Compound  Symmetry  Case  Theory  Remark  net spin magnetisation per cell [μ_B]  Largest atomic spin magnetic moment [μ_B]
TiSi3O8  Immm  F substituting for O (site 2 of 3), 1 in 24  PBEsol+U  -  1  0.805
HfZr$_2$TiO$_8$  I$\bar{4}$  neutral Ti vacancy defect, supercell size: 48 atoms  LDA  -  3.999  0.463
Sn$_2$GeS$_2$Se$_4$  -  As replacing Se (site 1 of 4) in a sheet, 25% As doping  PBEsol  doubtful  0.277  0.051
Li$_2$ZrTeO$_6$  R3  vanadium replacing Te, 1/4 substitution  PBEsol  -  0.999  0.182
Zn$_2$SSe  P$\bar{4}$m2  Sb replacing S, 1/8 substitution  PBE  doubtful: the moment doesn't fit the electron count, so bands are partly filled on this k-mesh  0.855  0.151
alumina  R3m  P replacing O (site 2 of 3), 1/21 substitution  PBEsol  -  0.999  0.291
strontium disulfide  I4/mcm  P replacing S, 1/16 substitution  PBEsol  doubtful  0.110  0.020
AlVC2  P63mc  neutral C vacancy (next to 3 Al and 1 V), 32-atom cell  PBEsol  doubtful  0.498  0.149
sulvanite-type copper niobium selenide  -  Mo replacing Nb, 1/4 substitution  PBEsol+U  -  0.998  0.597
tetragonal lead titanate  P4mm  N replacing O (1-fold site), 8.33% N doping  PBEsol+U  doubtful  0.126  0.048
Sc$_3$InN$_4$  R$\bar{3}$m  C replacing N (next to 3 In and 3 Sc), 1/16 substitution  LDA  doubtful  0.000  0.000
CdHgBr$_4$  P$\bar{4}$m2  Ag replacing Cd, 1-in-4 doping, with +2% equibiaxial strain parallel to (001)  PBE  doubtful: the moment doesn't fit the electron count, so bands are partly filled on this k-mesh  0.879  0.156
nickel gallium sulfide  -  neutral Ga vacancy defect in a sheet, supercell size: 28 atoms  r2SCAN  -  5  1.197
Cd$_5$S$_2$SeTe$_2$  Cm  neutral Li interstitial, supercell size: 30 atoms  AM05  doubtful  0.341  0.018
CdZn$_2$Se$_3$  P3m1  Bi replacing Se (next to 3 Cd and 1 Zn), 1/12 substitution  LDA  doubtful: the moment doesn't fit the electron count, so bands are partly filled on this k-mesh  0.667  0.183
HfZr$_2$Se$_6$  P$\bar{3}$m1  neutral Hf vacancy defect, supercell size: 36 atoms  PBE  doubtful: the moment doesn't fit the electron count, so bands are partly filled on this k-mesh  1.75  0.314